First-principles data

trigonal La3AlO6 in P3m1, no. 156 / GGA-PBE / calculated E_gap: 2.39 eV